Formula  Symmetry  Case  Method  Remark  Computed energy gap [eV]
Sn3AgPd5  P6_3/mcm, hexagonal  (10-10)-oriented surface, d_slab = 13.7 Å  r2SCAN+rVV10  -  0.0
AlCu4  P-3m1, trigonal  -  HSE06  -  0.0
TiErSi  P4/nmm, tetragonal  (0 0 1)-oriented surface, d_slab = 7.5 Å  PBEsol  -  0.0
OsTaSb  -  (110)-oriented film, thickness: approx. 13 Å, indexing: ordered cell  HSE06  -  0.3
TiTaMn  I4mm  -  HISS  -  0.0
InCuCoSc  F-43m, cubic  (1 1 0)-oriented surface, d_slab = 8.8 Å  HSE06  -  0.0
Ti2Ru3Ni2Al3  P4mm  (110) surface, 8.5 Å film  HSE06  -  0.0
Pd2SiGeSe6  Cm, monoclinic  -  r2SCAN+rVV10  -  1.0
Al3Sc2La  -  (110)-oriented film, film thickness ~12 Å, plane indexed on the ordered lattice, Ga replacing the outermost Al atoms  r²SCAN  -  0.0
Na2Sb2SeS3  Pm, monoclinic  -  TASK  -  1.8
RuIrScAs2  F222, orthorhombic  -  PBEsol  -  0.0
AlCoF6  R-3, rhombohedral  (10-10)-oriented surface, d_slab = 4.3 Å  HSE06  doubtful: the cells may differ in a second way, such as a distortion that only some of them made, so their differences needn't come from the stated change  3.5
Pt2BaAsSb  P2_1/m, monoclinic  (0 1 0)-oriented surface, d_slab = 9.3 Å  r2SCAN+rVV10  -  0.0
CrAsSe  P2_13, cubic  -  HSE12  -  2.0
BiAuSr  P6_3mc, hexagonal  (11-20)-oriented surface, d_slab = 9.6 Å  HSE06  -  0.2
Mg2SnSiP4  I-4  (100) surface, 14.5 Å film  HSE06  -  1.7
Ru6NbTi5  Immm, orthorhombic  (0 0 1)-oriented surface, d_slab = 19.5 Å  HSE06  -  0.0
Ni2Pd3Fe3Mn2  P4mm, tetragonal  (1 1 0)-oriented surface, d_slab = 5.7 Å  HSE06  not the ground state  0.0
AlZnZr2  I4/mmm, tetragonal  (1 0 0)-oriented surface, d_slab = 8.6 Å  HISS  -  0.0
AlAu3Mn2  P4mm, tetragonal  (1 1 0)-oriented surface, d_slab = 4.8 Å  HSE06  -  0.0
CuAg  Cmmm, orthorhombic  (0 0 1)-oriented surface, d_slab = 6.9 Å  r²SCAN  -  0.0
Zn2Hg2S3Te  P3m1, trigonal  (11-20)-oriented surface, d_slab = 10.1 Å  r²SCAN  -  1.0
ordered Ge2.5Si1.5C  Imm2, orthorhombic  (1 0 0)-oriented surface, d_slab = 5.4 Å  r²SCAN  -  0.0
Al4Pt7Ni  Pm, monoclinic  -  PBEsol  -  0.0
ordered TaW4.5Mo0.5  P-3m1, trigonal  -  HSE06  -  0.0
Ni8Co4Fe  C2/m, monoclinic  (1 0 0)-oriented surface, d_slab = 11.6 Å  HSE06  -  0.0
In2Cu2MgS5  Cm, monoclinic  (0 1 0)-oriented surface, d_slab = 3.9 Å  r²SCAN  -  1.4
Ga2AsBi  I-42d, tetragonal  (1 1 0)-oriented surface, d_slab = 6.4 Å  HSE12s+SOC  -  0.3
GaInZn2Sr  I4mm, tetragonal  -  HSE12s  -  0.0
ZnCaGe  P6_3/mmc, hexagonal  (11-20)-oriented surface, d_slab = 8.5 Å  vdW-DF3-opt1  doubtful: the gap is so narrow that the bands may be crossed or inverted  0.1
Zn4Pd4Ba3  I-43m, cubic  -  LDA  -  0.0
Al3FeLa3Si2  P-62m, hexagonal  -  HISS  -  0.0